Simulation summary

We ran r2SCAN+rVV10 with HSE06 band edges on the CuAlSe2(110) [I-42d]/Gd2O3(110) [Ia-3] heterojunction (remark: 4f levels left out) and found that its valence band offset (CuAlSe2 relative to Gd2O3) is 3.09 eV and its conduction band offset (CuAlSe2 relative to Gd2O3) is 0.0102 eV.

When Pnnm PtO2(010) on Pnma GdAlO3(001) is calculated with r2SCAN+rVV10 with HSE06 band edges (remark: 4f levels left out), the valence band offset (PtO2 relative to GdAlO3) is 1.70 eV and the conduction band offset (PtO2 relative to GdAlO3) is -3.03 eV.

We ran r2SCAN+rVV10 with HSE06 band edges on the AlGaAs2(112) [P-4m2] [zincblende (110)]/CuGaSe2(110) [I-42d] heterojunction, coincidence cell 2 and found that its valence band offset (AlGaAs2 relative to CuGaSe2) is 0.134 eV and its conduction band offset (AlGaAs2 relative to CuGaSe2) is 0.521 eV.

When R-3m NiBr2(0001) on I-42m Cu2CdSiTe4(001) is calculated with r2SCAN+rVV10 with HSE06 band edges, the valence band offset (NiBr2 relative to Cu2CdSiTe4) is -2.05 eV and the conduction band offset (NiBr2 relative to Cu2CdSiTe4) is 0.0921 eV.

When the SrTiN2(001) [P4/nmm]/Al5C3N(0001) [P6_3/mmc] heterojunction is calculated with r2SCAN+rVV10 with HSE06 band edges, the valence band offset (SrTiN2 relative to Al5C3N) is -0.589 eV and the conduction band offset (SrTiN2 relative to Al5C3N) is -0.973 eV.

When the ZrOS(110) [P2_13]/ZnSe(110) [F-43m] heterojunction is calculated with r2SCAN+rVV10 with HSE06 band edges, the valence band offset (ZrOS relative to ZnSe) is -1.27 eV and the conduction band offset (ZrOS relative to ZnSe) is -0.132 eV.

When the ZnGeN2(100) [Pna2_1]/GaN(10-10) [P6_3mc] heterojunction is calculated with r2SCAN+rVV10 with HSE06 band edges, the valence band offset (ZnGeN2 relative to GaN) is -0.0840 eV and the conduction band offset (ZnGeN2 relative to GaN) is -0.0191 eV. Experimentally, the interface of GaN with ZnGeN2 has a valence band offset of 1.55 eV (ZnGeN2's edge is the higher, film, average of Zn 3d and Ge 3d results, XPS).

We ran r2SCAN+rVV10 with HSE06 band edges on the ZnSe(100) [F-43m]/InGaN2(100) [Pmc2_1] [wurtzite (11-20)] heterojunction and found that its valence band offset (ZnSe relative to InGaN2) is -0.281 eV and its conduction band offset (ZnSe relative to InGaN2) is 0.466 eV.

When P-4m2 Ga2AsP(100) [zincblende (110)] on Pmc21 InGaN2(100) [wurtzite (11-20)] is calculated with r2SCAN+rVV10 with HSE06 band edges, the valence band offset (Ga2AsP relative to InGaN2) is 0.806 eV and the conduction band offset (Ga2AsP relative to InGaN2) is 0.971 eV.

We ran r2SCAN+rVV10 with HSE06 band edges on P42/mmc PtS(101) on Pm-3m CsPbF3(100) and found that its valence band offset (PtS relative to CsPbF3) is 0.704 eV and its conduction band offset (PtS relative to CsPbF3) is -0.491 eV.

We ran r2SCAN+rVV10 with HSE06 band edges on the ZrO2(111) [Fm-3m]/PtF4(100) [Fdd2] heterojunction and found that its valence band offset (ZrO2 relative to PtF4) is 0.264 eV and its conduction band offset (ZrO2 relative to PtF4) is 1.96 eV.

When the ZnAl2O4(110) [Fd-3m]/ZnSe(110) [F-43m] heterojunction is calculated with r2SCAN+rVV10 with HSE06 band edges, the valence band offset (ZnAl2O4 relative to ZnSe) is -2.63 eV and the conduction band offset (ZnAl2O4 relative to ZnSe) is 1.07 eV.